Computed values

When the barium magnesium arsenide Ba2MgAs2 [Cmc21] is calculated with MACE-MPA-0 (machine-learned potential), the lowest optical phonon at the zone centre (negative if imaginary) is 53.13 cm⁻¹.
We ran DFT-PBEsol on the cesium silver tin chloride CsAgSnCl6 [P312] and found that its lowest optical phonon at the zone centre (negative if imaginary) is 21.13 cm⁻¹.
We ran DFT-PBEsol on the Nb-Ru-Rh-Al compound NbRuRhAl [P4mm] and found that its lowest optical phonon at the zone centre (negative if imaginary) is 134.4 cm⁻¹.
We ran EAM (force field) on NiAgCu3 [R3m] and found that its lowest optical phonon at the zone centre (negative if imaginary) is 45.60 cm⁻¹.
We ran DFT-PBEsol on the Eu-Ga compound EuGa [C2/m] and found that its lowest optical phonon at the zone centre (negative if imaginary) is 40.45 cm⁻¹.
We ran DFT-PBEsol on the Co-Pd-Ni compound CoPdNi3 [R3m] and found that its lowest optical phonon at the zone centre (negative if imaginary) is 74.16 cm⁻¹.
When Rb2NbF2Br4 [C2/m] is calculated with PET-MAD-S 1.6 (machine-learned potential), the lowest optical phonon at the zone centre (negative if imaginary) is 27.17 cm⁻¹.
When the tantalum telluride Ta3Te2 [I4/mmm] is calculated with rVV10, the lowest optical phonon at the zone centre (negative if imaginary) is 50.39 cm⁻¹.
We ran SevenNet-l3i5 (machine-learned potential) on Ca2RhF8 [C2/m] and found that its lowest optical phonon at the zone centre (negative if imaginary) is 86.30 cm⁻¹.
When the zirconium nickel germanide ZrNiGe [P63mc] is calculated with DFT-PBEsol, the lowest optical phonon at the zone centre (negative if imaginary) is 138.3 cm⁻¹.
We ran DFT-PBEsol on the barium manganese carbide BaMn2C2 [I4/mmm] and found that its lowest optical phonon at the zone centre (negative if imaginary) is 80.21 cm⁻¹.
When ordered Mg0.2Hg0.4Zn0.4Te [I-4m2] is calculated with DFT-PBEsol, the lowest optical phonon at the zone centre (negative if imaginary) is 19.04 cm⁻¹.
We ran DFT-PBEsol on Mg2Ga2Al3 [C2/m] and found that its lowest optical phonon at the zone centre (negative if imaginary) is 89.48 cm⁻¹.
When the hafnium tantalum germanide HfTa2Ge2 [P4/mbm] is calculated with MACE-MPA-0 (machine-learned potential), the lowest optical phonon at the zone centre (negative if imaginary) is 68.65 cm⁻¹.
When the cesium lithium titanium fluoride CsLiTiF6 [P312] is calculated with DFT-PBEsol, the lowest optical phonon at the zone centre (negative if imaginary) is 49.00 cm⁻¹, the mean electronic relative permittivity is 2.195, the long-wavelength refractive index (mean over directions) is 1.482 and the birefringence (extraordinary less ordinary index) is 0.003.
When the Nb-Mn compound Nb5Mn [P4/mmm] is calculated with DFT-PBEsol, the lowest optical phonon at the zone centre (negative if imaginary) is 63.59 cm⁻¹.
We ran PET-OMat-S (machine-learned potential) on the W-Cr compound WCr5 [C2/m] and found that its lowest optical phonon at the zone centre (negative if imaginary) is 153.9 cm⁻¹.
When CaIrCoSi2 [I-4m2] is calculated with PET-OMat-S (machine-learned potential), the lowest optical phonon at the zone centre (negative if imaginary) is 171.8 cm⁻¹.
We ran PET-OMat-S (machine-learned potential) on the scandium cobalt nickel germanide ScCoNiGe2 [I-4m2] and found that its lowest optical phonon at the zone centre (negative if imaginary) is 130.2 cm⁻¹.
We ran PET-OMat-S (machine-learned potential) on Fe5PtPd3Ni [P4mm] and found that its lowest optical phonon at the zone centre (negative if imaginary) is 50.39 cm⁻¹.
When the Pd-Ni-Zn-In compound PdNiZnIn [F-43m] is calculated with DFT-PBEsol, the lowest optical phonon at the zone centre (negative if imaginary) is 125.3 cm⁻¹.
We ran PET-OMat-S (machine-learned potential) on Tl2ZrCl4Br2 [C2/m] and found that its lowest optical phonon at the zone centre (negative if imaginary) is 10.02 cm⁻¹.
We ran DFT-PBEsol on the Ir-Cu-Al compound Ir3Cu4Al3 [P2/m] and found that its lowest optical phonon at the zone centre (negative if imaginary) is 73.14 cm⁻¹.
When SrAu4ZnIn [I-4m2] is calculated with PET-OMAD-S (machine-learned potential), the lowest optical phonon at the zone centre (negative if imaginary) is 15.06 cm⁻¹.